Calculated properties

HfZr7N8 (P-6m2)
functional: DFT (PBEsol)
energy of formation: -1.88 eV/atom

Sr2GeSe4 (#40)
functional: LAK
remark: doubtful: it includes the strain energy of another functional's geometry
energy of formation: -1.45 eV/atom

Ti3Ta (#44)
functional: hybrid DFT (HSE06)
remark: doubtful: it includes the strain energy of another functional's geometry
energy of formation: 0.08 eV/atom

MnFeS2 (P-4m2)
functional: MACE-MPA-0 (machine-learned potential)
remark: doubtful: it includes the strain energy of another functional's geometry
energy of formation: -0.46 eV/atom

ordered Ba1.5Sr0.5RhH5 (#25)
functional: DFT (PBEsol)
energy of formation: -0.58 eV/atom

vanadium diselenide (#160)
functional: rVV10
energy of formation: -0.64 eV/atom

ZrPt2S2Se4 (#8), 2D form, 1 ML
functional: r2SCAN+D3(BJ)
energy of formation: -0.75 eV/atom

Ca2NiCuSn4 (#38)
functional: OFR2
remark: doubtful: it includes the strain energy of another functional's geometry
energy of formation: -0.43 eV/atom

WHfTe2S2 (Cm)
functional: rVV10
energy of formation: -0.67 eV/atom

CaPbGeO4 (Fdd2)
functional: DFT (LDA)
energy of formation: -2.21 eV/atom

BaMo3Te3 (#176)
functional: PET-OMat-S (machine-learned potential)
energy of formation: -0.63 eV/atom

Bi4Te4SO (P2/m)
functional: SCAN+rVV10
energy of formation: -0.26 eV/atom

MoGeO2 (R-3m)
functional: DFT (PBEsol)
energy of formation: -1.32 eV/atom

Pt2ZnSi2 (#12)
functional: MACE-MPA-0 (machine-learned potential)
energy of formation: -0.50 eV/atom

MnPt3O8 (#166), 2D form, 1 ML
functional: optB88-vdW
remark: not the ground state; doubtful: it includes the strain energy of another functional's geometry
energy of formation: -0.89 eV/atom

Cu2HfSe2Te (#12)
functional: vdW-DF2
remark: doubtful: it includes the strain energy of another functional's geometry
energy of formation: -0.58 eV/atom

BaSrInGaO5 (#8)
functional: WC
remark: doubtful: it includes the strain energy of another functional's geometry
energy of formation: -2.25 eV/atom

SrNiO3 (P63mc)
functional: DFT (PBEsol)
energy of formation: -1.76 eV/atom

ordered Ba0.5Sr0.5Ca2P2 (#12)
functional: DFT (LDA)
energy of formation: -1.22 eV/atom

MnAu6Ag2 (#12)
functional: DFT (r2SCAN)
energy of formation: -0.15 eV/atom

ordered Ba0.5Ca0.5AuAs (#164)
functional: MS1
remark: doubtful: it includes the strain energy of another functional's geometry
energy of formation: -1.00 eV/atom

InLaSe3 (#11)
functional: PBEsol+D3(BJ)-ATM
remark: doubtful: it includes the strain energy of another functional's geometry
energy of formation: -1.13 eV/atom

CaPdNiP2 (#119)
functional: DFT (PBEsol)
energy of formation: -0.89 eV/atom

Sr2RuGa3 (#194)
functional: BEEF-vdW
remark: doubtful: it includes the strain energy of another functional's geometry
energy of formation: -0.36 eV/atom

Y2IrSi2 (#127)
functional: SevenNet-0 (machine-learned potential)
energy of formation: -0.93 eV/atom

Y6Al2O (#225)
functional: DFT (LDA)
remark: doubtful: it includes the strain energy of another functional's geometry
energy of formation: -0.91 eV/atom

Cs2TcBr6 (#225)
functional: r2SCAN+SOC
remark: doubtful: it includes the strain energy of another functional's geometry
energy of formation: -1.32 eV/atom

ordered CdS0.5Se0.5 (#122)
functional: DFT (r2SCAN)
energy of formation: -0.77 eV/atom

scandium(III) selenide (#164), 2D form, 1 ML
functional: SCAN+rVV10
energy of formation: -1.83 eV/atom

Cu2CdSiSSe3 (#8)
functional: DFT (r2SCAN)
energy of formation: -0.52 eV/atom

Ba4ZnCuH12 (#65)
functional: revTPSS
remark: doubtful: it includes the strain energy of another functional's geometry
energy of formation: -0.37 eV/atom

Y3Si (#62)
functional: SevenNet-l3i5 (machine-learned potential)
energy of formation: -0.46 eV/atom